Calculated properties

Compound; Symmetry; System; Theory; Electron-phonon resistivity at 300 K [micro-ohm cm]; experiment
Sc2HfGa; P4/mmm; -; GGA-PBEsol; 42.1; -
TiMo2Ir; F-43m; in the unit cell of TiMo2Al; GGA-PBEsol; 54.2; -
YPdAlSi2; I-4m2; -; GGA-PBEsol; 33.6; -
HfRhPdCu; Pmmm; -; r²SCAN; 17.5; -
Zr3Hf2AlC2; P3m1; -; r²SCAN; 50.0; -
PtAuZn; I4mm; -; r²SCAN; 5.2; -
Sc2TeSe; P-6m2; +4.5% axial strain along [0001] at fixed cross-section; GGA-PBEsol; 55.0; -
RuO2; P4_2/mnm; -; r²SCAN; 31.9; resistivity = 40 μΩ cm (298 K)